DFT results

DFT (PBEsol) predicts that ScZrIn in I4mm has a softest optical mode frequency at q = 0 (negative if unstable) of 130.4 cm-1, a ρ_ab (phonon-limited, 300 K) of 21.82 μΩ·cm, a phonon-limited electrical resistivity ρ_c at 300 K of 60.97 μΩ·cm, an electron-phonon coupling constant λ of 0.308 and an electronic mean free path ℓ at 300 K of 5.910 nm. r2SCAN meta-GGA predicts that MoRu₃Al₂ in P4/mmm has an a-axis length of 3.003 Å, a c lattice constant of 9.151 Å, a theoretical density of 9.121 g/cm^3 and a mean nearest-neighbor separation of 2.600 Å. HSE06 hybrid DFT predicts that Rb₂PbZnF₆ in Fm3̄m has a computed lowest direct bandgap of 6.298 eV. SevenNet-0 (machine-learned potential) predicts that Mg₂Pd₃Zn in P4/mmm (remark: doubtful: it relaxed to a cell whose proportions differ from the given one's by over 8%) has a formation energy of -0.70 eV atom⁻¹. DFT (PBEsol) gives Nb₅Pd in Cmmm a formation energy of -0.11 eV atom⁻¹. HSE06 hybrid DFT predicts that V₂Ru₃ in I4/mmm (remark: doubtful: it includes the strain energy of another functional's geometry) has a formation energy of -0.36 eV atom⁻¹. PBEsol+DMFT gives IrNi in P4/mmm a largest screened d-shell local moment in the paramagnetic phase of 0.095 Bohr magnetons, a largest instantaneous d-shell magnetic moment of 1.070 Bohr magnetons and a QP mass enhancement of 1.189. SevenNet-0 (machine-learned potential) gives In3BN4 in P-43m an atomic volume of 13.1 Å³/atom.